DFT results

tetragonal Hf$_4$VN$_4$(110) surface (I4/m), 14.6 Å slab | DFT-HSE06 (remark: doubtful: it includes the strain energy of another functional's geometry) | specific surface energy 2.85 J/m2
tetragonal Cd$_2$HgSSe$_2$(100) surface (I$\bar{4}$m2), 6.4 Å slab | DFT-HSE06 | specific surface energy 0.31 J/m2
orthorhombic Rh$_2$AgZn$_3$(010) surface (Cmmm), 6.3 Å slab | PET-MAD-S 1.6 (machine-learned potential) | specific surface energy 1.65 J/m2
tetragonal Mg$_2$Ru$_2$P(100) surface (P4/mbm), 12.0 Å slab | HSEsol (remark: doubtful: it includes the strain energy of another functional's geometry) | specific surface energy 2.08 J/m2
trigonal SrPb$_2$Te$_3$(11$\bar{2}$0) surface (P$\bar{3}$m1), 11.5 Å slab | sX-LDA (remark: doubtful: it includes the strain energy of another functional's geometry) | specific surface energy 0.55 J/m2
tetragonal TiRuAgAl(100) surface (I$\bar{4}$m2), 3.7 Å slab | DFT-HSE06 (remark: doubtful: it includes the strain energy of another functional's geometry) | specific surface energy 1.42 J/m2
tetragonal Zr$_2$NbAu(110) surface (P4/mmm), 4.8 Å slab | DFT-PBEsol | specific surface energy 1.73 J/m2
Ti3VC2N2 (C2/m), (010) surface, 6.0 Å film | mBEEF (remark: doubtful: it includes the strain energy of another functional's geometry) | specific surface energy 2.88 J/m2
tetragonal YRh$_2$Ga$_2$(100) surface (P4/nmm), 6.3 Å slab | HISS (remark: doubtful: it includes the strain energy of another functional's geometry) | specific surface energy 1.56 J/m2
hexagonal PtAu$_3$(11$\bar{2}$0) surface (P$\bar{6}$m2), 8.4 Å slab | PET-MAD-S 1.6 (machine-learned potential) | specific surface energy 1.25 J/m2
monoclinic CaAuInGa(110) surface (C2/m), 8.2 Å slab | DFT-PBEsol | specific surface energy 1.00 J/m2
kotulskite (PdTe) (P6$_3$/mmc), (10$\bar{1}$0) surface, 10.8 Å slab | DFT (LDA) | specific surface energy 0.78 J/m2
orthorhombic Si$_4$C$_3$Ge(110) surface (Pmc2$_1$), 8.6 Å slab | DFT-PBEsol | specific surface energy 1.56 J/m2
monoclinic Y$_5$CS$_5$(010) surface (C2/m), 8.1 Å slab | PET-OMat-S (machine-learned potential) | specific surface energy 0.56 J/m2
Sc3Ir2Co (Cmmm), (010) surface, 20.1 Å film | r2SCAN+rVV10 (remark: doubtful: it includes the strain energy of another functional's geometry) | specific surface energy 2.27 J/m2
trigonal Na$_2$ThAs$_2$(10$\bar{1}$1) surface (P$\bar{3}$m1), 10.3 Å slab | DFT-r2SCAN | specific surface energy 1.42 J/m2
orthorhombic TaRh(100) surface (Pmma), 13.6 Å slab | DFT-r2SCAN | specific surface energy 2.34 J/m2
cubic Mn$_2$FeSn(110) surface (F$\bar{4}$3m), 8.4 Å slab | DFT-HSE06 (remark: doubtful: it includes the strain energy of another functional's geometry) | specific surface energy 0.36 J/m2
monoclinic Cu$_5$Sb(010) surface (C2/m), 3.7 Å slab | DFT (LDA) | specific surface energy 1.66 J/m2
tetragonal NiAu(110) surface (P4/nmm), 8.0 Å slab | DFT-PBEsol | specific surface energy 1.66 J/m2
monoclinic In$_2$ZrF$_6$(010) surface (C2/m), 7.7 Å slab | DFT-HSE06 | specific surface energy 0.09 J/m2
tetragonal Na$_2$CdTiO$_4$(100) surface (I$\bar{4}$), 10.2 Å slab | r2SCAN+D3(BJ)-ATM | specific surface energy 1.06 J/m2
rhombohedral HgInPSe(11$\bar{2}$0) surface (R3m), 12.6 Å slab | DFT-PBEsol | specific surface energy 0.42 J/m2
NbNiAs (Pnma), (001) surface, 10.8 Å film | SevenNet-l3i5 (machine-learned potential) | specific surface energy 1.40 J/m2
trigonal ordered In$_{0.75}$Al$_{0.25}$As(11$\bar{2}$0) surface (P3m1), 6.3 Å slab | optPBE-vdW (remark: doubtful: it includes the strain energy of another functional's geometry) | specific surface energy 0.56 J/m2
tetragonal AgSn(100) surface (I4/m), 10.6 Å slab | DFT-r2SCAN | specific surface energy 0.57 J/m2
4H hexagonal Ag(11$\bar{2}$0) surface, 8.6 Å slab | DFT-PBEsol | specific surface energy 1.13 J/m2; vs experimental value: Ag (Fm-3m): mean surface energy = 1.1 J/m²
SnO2 (Pnma), (001) surface, 11.3 Å film | DFT-HSE06 | specific surface energy 0.79 J/m2
tetragonal VW$_4$Si$_3$(101) surface (I4/mcm), 10.7 Å slab | HSE12s (remark: doubtful: it includes the strain energy of another functional's geometry) | specific surface energy 2.67 J/m2
rhombohedral CaZn(11$\bar{2}$0) surface (R$\bar{3}$m), 4.3 Å slab | PET-OMat-S (machine-learned potential) | specific surface energy 0.59 J/m2
hexagonal Y$_3$PdAl$_5$(10$\bar{1}$0) surface (P$\bar{6}$2m), 12.1 Å slab | DFT-PBEsol | specific surface energy 1.56 J/m2
beta-LiSn(001) surface (I4$_1$/amd), 10.7 Å slab | optPBE-vdW (remark: doubtful: it includes the strain energy of another functional's geometry) | specific surface energy 0.64 J/m2